LAK on r2SCAN geometries gives an O atom (bonded to 2 In and 2 Ga; 2.97 Å from the defect) at an O vacancy holding one H (charge -1; as H on metal; the missing O was bonded to 3 Ga; nearest metals Ga at 1.9 Å, Ga at 2.1 Å, Ga at 2.4 Å, Ga at 2.7 Å and Ga at 3.4 Å) in non-crystalline In-Ga oxide of metal composition In:Ga = 1:2 (remark: such values missed their lab check; a learned potential made the glass; it may ionize in a larger cell; metals trap two of the electrons, and in HSE06 such forms are almost never as stable as charge +1) a C_Q (e²qQ/h) of ¹⁷O of 3.02 MHz.

HSE06 on r2SCAN geometries gives an O atom (bonded to 1 In and 2 Zn; 1.64 Å from the defect) at interstitial H (charge +1; as a hydroxyl; nearest metals Zn at 2.5 Å, In at 2.6 Å, In at 2.7 Å, Zn at 2.9 Å and In at 3.1 Å) in amorphous indium gallium zinc oxide with an atomic ratio of In:Ga:Zn = 2:1:2 (remark: such values missed their lab check; a learned potential made the glass) a C_Q (e²qQ/h) of ¹⁷O of -3.11 MHz.

r2SCAN predicts that an O atom (bonded to 1 In and 2 Ga at 1.81 to 2.20 Å) in non-crystalline In-Ga oxide of metal composition In:Ga = 1:5 (defect-free, quenched sample 6) (remark: such values missed their lab check; a learned potential made the glass) has a C_Q (e²qQ/h) of ¹⁷O of 5.35 MHz and an EFG asymmetry parameter η of 0.34.

HSE06 on r2SCAN geometries gives an O atom (bonded to 2 Ga and 1 Zn; 3.61 Å from the defect) at interstitial H (charge -1; as a hydroxyl; nearest metals Ga at 2.4 Å, Zn at 2.5 Å, Zn at 2.5 Å, Ga at 2.8 Å and Ga at 3.0 Å) in amorphous Ga-Zn oxide (Ga:Zn = 1:1) (remark: such values missed their lab check; a learned potential made the glass; metals trap two of the electrons) a C_Q (e²qQ/h) of ¹⁷O of 4.45 MHz.

r2SCAN gives an O atom (bonded to 1 In, 1 Ga and 2 Zn; 3.43 Å from the defect) at interstitial H (charge -1; as a hydroxyl; nearest metals Zn at 2.5 Å, Zn at 2.6 Å, In at 2.8 Å, Ga at 2.9 Å and Zn at 3.1 Å) in amorphous InGaZnO4 of low density (5.24 g/cm³) (remark: such values missed their lab check; a learned potential made the glass; the structure isn't a minimum in HSE06; metals trap two of the electrons, and in HSE06 such forms are almost never as stable as charge +1) a C_Q (e²qQ/h) of ¹⁷O of 3.73 MHz and an EFG asymmetry parameter η of 0.49.

r2SCAN predicts that an O atom (bonded to 3 In and 1 Zn; 2.74 Å from the defect) at an O vacancy (charge 0; the missing O was bonded to 2 In and 1 Ga; nearest metals In at 1.6 Å, Ga at 1.7 Å, In at 2.2 Å, In at 3.1 Å and Zn at 3.5 Å) in amorphous In-Ga-Zn oxide (In:Ga:Zn = 3:1:1) (remark: such values missed their lab check; a learned potential made the glass) has a C_Q (e²qQ/h) of ¹⁷O of 3.84 MHz and an EFG asymmetry parameter η of 0.64.

r2SCAN gives an O atom (bonded to 3 In; 3.48 Å from the defect) at an O vacancy holding one H (charge -1; as H on metal; the missing O was bonded to 1 In, 1 Ga and 1 Zn; nearest metals Ga at 1.5 Å, In at 1.9 Å, Zn at 2.4 Å, Ga at 3.4 Å and Ga at 3.6 Å) in amorphous indium gallium zinc oxide with an atomic ratio of In:Ga:Zn = 2:1:1 (remark: such values missed their lab check; a learned potential made the glass; it may ionize in a larger cell; metals trap two of the electrons, and in HSE06 such forms are almost never as stable as charge +1) a C_Q (e²qQ/h) of ¹⁷O of 3.65 MHz and an EFG asymmetry parameter η of 0.36.

r2SCAN gives an O atom (bonded to 4 In at 2.02 to 2.25 Å) in non-crystalline In-Zn oxide of metal composition In:Zn = 2:1 (defect-free, quenched sample 8) (remark: such values missed their lab check; a learned potential made the glass) a C_Q (e²qQ/h) of ¹⁷O of -1.16 MHz and an EFG asymmetry parameter η of 0.67.

r2SCAN predicts that an O atom (bonded to 2 Ga and 1 Zn; 3.40 Å from the defect) at interstitial H (charge +1; as a hydroxyl; nearest metals Ga at 2.4 Å, Ga at 2.5 Å, Zn at 2.5 Å, Ga at 2.6 Å and Ga at 3.4 Å) in non-crystalline Ga-Zn oxide of metal composition Ga:Zn = 2:1 (remark: such values missed their lab check; a learned potential made the glass; includes a lasting rearrangement of the glass) has a C_Q (e²qQ/h) of ¹⁷O of 4.90 MHz and an EFG asymmetry parameter η of 0.43.

HSE06 on r2SCAN geometries gives an O atom (bonded to 3 In; to 4 In without the defect; 3.42 Å from the defect) at interstitial H (charge +1; as a hydroxyl; nearest metals In at 2.4 Å, In at 2.6 Å, Ga at 2.8 Å, In at 2.8 Å and In at 3.0 Å) in non-crystalline In-Ga oxide of metal composition In:Ga = 3:1 (remark: such values missed their lab check; a learned potential made the glass; includes a lasting rearrangement of the glass) a C_Q (e²qQ/h) of ¹⁷O of 4.84 MHz.

r2SCAN predicts that an O atom (neighbours Ga at 1.89 Å (which has 4 O), Zn at 2.00 Å (4 O), In at 2.15 Å (5 O), Zn at 2.16 Å (3 O); 2.4 Å from the defect) at an O vacancy (charge 0; the missing O was bonded to 1 Ga and 3 Zn; nearest metals Zn at 1.5 Å, Ga at 2.2 Å, Zn at 2.4 Å, Zn at 2.6 Å and Ga at 3.1 Å) in amorphous indium gallium zinc oxide with an atomic ratio of In:Ga:Zn = 1:3:6 (remark: such values missed their lab check; a learned potential made the glass; it may ionize in a larger cell) has a C_Q (e²qQ/h) of ¹⁷O of -2.60 MHz and an EFG asymmetry parameter η of 0.65.

HSE06 on r2SCAN geometries gives an O atom (bonded to 1 In, 1 Ga and 2 Zn; 3.94 Å from the defect) at interstitial H (charge -1; as H on metal; nearest metals Ga at 1.6 Å, Ga at 2.7 Å, Zn at 2.7 Å, Zn at 3.0 Å and Zn at 3.3 Å) in amorphous indium gallium zinc oxide with an atomic ratio of In:Ga:Zn = 1:2:1 (remark: such values missed their lab check; a learned potential made the glass; usually not the lowest form at this charge) a C_Q (e²qQ/h) of ¹⁷O of -3.05 MHz.

r2SCAN predicts that an O atom (bonded to 1 In, 1 Ga and 1 Zn; to 2 In and 1 Ga without the defect; 3.62 Å from the defect) at interstitial H (charge -1; as a hydroxyl; nearest metals Ga at 2.4 Å, Ga at 2.5 Å, Ga at 2.6 Å, Ga at 3.0 Å and In at 3.1 Å) in amorphous indium gallium zinc oxide with an atomic ratio of In:Ga:Zn = 1:4:1 (remark: such values missed their lab check; a learned potential made the glass; metals trap two of the electrons, and in HSE06 such forms are almost never as stable as charge +1) has a C_Q (e²qQ/h) of ¹⁷O of 4.94 MHz and an EFG asymmetry parameter η of 0.15.

HSE06 on r2SCAN geometries predicts that an O atom (bonded to 2 In and 1 Zn; 2.55 Å from the defect) at an O vacancy holding two H (charge 0; as two H on metals; the missing O was bonded to 2 In and 2 Zn; nearest metals Zn at 1.8 Å, In at 2.2 Å, In at 2.4 Å, Zn at 2.6 Å and Ga at 3.3 Å) in amorphous indium gallium zinc oxide with an atomic ratio of In:Ga:Zn = 1:1:2 (remark: such values missed their lab check; a learned potential made the glass) has a C_Q (e²qQ/h) of ¹⁷O of 4.14 MHz.

r2SCAN predicts that an O atom (bonded to 3 Ga; 2.65 Å from the defect) at an O vacancy (charge 0; the missing O was bonded to 3 Ga; nearest metals Ga at 1.3 Å, Ga at 1.4 Å, Ga at 3.0 Å, Ga at 3.2 Å and Ga at 3.5 Å) in non-crystalline Ga-Zn oxide of metal composition Ga:Zn = 5:1 (remark: such values missed their lab check; a learned potential made the glass; includes a lasting rearrangement of the glass) has a C_Q (e²qQ/h) of ¹⁷O of 4.94 MHz and an EFG asymmetry parameter η of 0.43.

LAK on r2SCAN geometries gives an O atom (neighbours Ga at 1.81 Å (which has 4 O), Zn at 1.91 Å (4 O), In at 2.24 Å (5 O); 3.52 Å from the defect) at an O vacancy holding one H (charge -1; as H on metal; the missing O was bonded to 2 In and 2 Zn; nearest metals In at 1.7 Å, In at 2.1 Å, Zn at 2.3 Å, Zn at 2.3 Å and In at 3.2 Å) in amorphous In-Ga-Zn oxide (In:Ga:Zn = 4:2:3) (remark: such values missed their lab check; a learned potential made the glass; metals trap two of the electrons, and in HSE06 such forms are almost never as stable as charge +1) a C_Q (e²qQ/h) of ¹⁷O of 4.82 MHz and an EFG asymmetry parameter η of 0.09.

HSE06 on r2SCAN geometries gives an O atom (bonded to 4 In; 3.28 Å from the defect) at interstitial H (charge +1; as a hydroxyl; nearest metals In at 2.6 Å, In at 2.7 Å, In at 3.1 Å, In at 3.3 Å and In at 3.4 Å) in a-In₂O₃ (remark: such values missed their lab check; a learned potential made the glass; includes a lasting rearrangement of the glass) a C_Q (e²qQ/h) of ¹⁷O of -2.00 MHz.

r2SCAN predicts that an O atom (bonded to 1 In and 3 Zn; to 1 In and 2 Zn without the defect; 3.79 Å from the defect) at an O vacancy (charge +2; the missing O was bonded to 2 In and 2 Zn; nearest metals Zn at 2.3 Å, Zn at 2.4 Å, In at 2.4 Å, In at 2.7 Å and Zn at 2.9 Å) in non-crystalline In-Zn oxide of metal composition In:Zn = 1:5 (remark: such values missed their lab check; a learned potential made the glass) has a C_Q (e²qQ/h) of ¹⁷O of 4.46 MHz and an EFG asymmetry parameter η of 0.55.

HSE06 on r2SCAN geometries gives an O atom (bonded to 1 In, 1 Ga and 1 Zn at 1.83 to 2.11 Å) in amorphous In-Ga-Zn oxide (In:Ga:Zn = 3:2:1) (defect-free, quenched sample 8) (remark: such values missed their lab check; a learned potential made the glass; the sign means little, as η is near 1) a C_Q (e²qQ/h) of ¹⁷O of 4.61 MHz.

HSE06 on r2SCAN geometries predicts that an O atom (bonded to 1 In and 3 Ga; to 3 Ga without the defect; 3.34 Å from the defect) at an O vacancy with one H 3.3 Å away (charge -1; as H on metal; the missing O was bonded to 1 In and 2 Ga; the metals nearest to the vacant site are In at 1.5 Å, Ga at 1.7 Å, Ga at 2.7 Å, Ga at 3.5 Å and In at 3.7 Å) in amorphous In-Ga oxide (In:Ga = 1:1) (remark: such values missed their lab check; a learned potential made the glass; metals trap two of the electrons, and in HSE06 such forms are almost never as stable as charge +1) has a C_Q (e²qQ/h) of ¹⁷O of 2.09 MHz.

HSE06 on r2SCAN geometries gives an O atom (bonded to 1 Ga and 2 Zn; 2.75 Å from the defect) at interstitial H (charge -1; as H on metal; nearest metals Zn at 1.7 Å, Zn at 1.8 Å, Zn at 2.7 Å, Zn at 3.0 Å and Zn at 3.3 Å) in non-crystalline Ga-Zn oxide of metal composition Ga:Zn = 1:2 (remark: such values missed their lab check; a learned potential made the glass; usually not the lowest form at this charge; includes a lasting rearrangement of the glass) a C_Q (e²qQ/h) of ¹⁷O of 4.81 MHz.

r2SCAN gives an O atom (bonded to 1 In and 3 Zn; 2.86 Å from the defect) at interstitial H (charge -1; as H on metal; nearest metals Zn at 1.5 Å, Zn at 1.8 Å, Zn at 2.1 Å, Zn at 2.7 Å and Zn at 3.1 Å) in non-crystalline In-Zn oxide of metal composition In:Zn = 1:3 (remark: such values missed their lab check; a learned potential made the glass; usually not the lowest form at this charge) a C_Q (e²qQ/h) of ¹⁷O of -2.02 MHz and an EFG asymmetry parameter η of 0.86.

LAK on r2SCAN geometries predicts that an O atom (bonded to 4 Zn; 2.39 Å from the defect) at an O vacancy with one H 3.3 Å away (charge -1; as H on metal; the missing O was bonded to 2 In and 2 Zn; the metals nearest to the vacant site are In at 1.6 Å, Zn at 1.8 Å, Zn at 2.0 Å, Zn at 2.3 Å and Zn at 3.6 Å) in amorphous indium gallium zinc oxide with an atomic ratio of In:Ga:Zn = 5:1:6 (remark: such values missed their lab check; a learned potential made the glass; it may ionize in a larger cell; metals trap two of the electrons, and in HSE06 such forms are almost never as stable as charge +1) has a C_Q (e²qQ/h) of ¹⁷O of 1.41 MHz.

HSE06 on r2SCAN geometries predicts that an O atom (bonded to 3 In and 1 Ga at 1.82 to 2.46 Å) in amorphous indium gallium zinc oxide with an atomic ratio of In:Ga:Zn = 10:1:1 (defect-free, quenched sample 6) (remark: such values missed their lab check; a learned potential made the glass; the sign means little, as η is near 1) has a C_Q (e²qQ/h) of ¹⁷O of -2.95 MHz.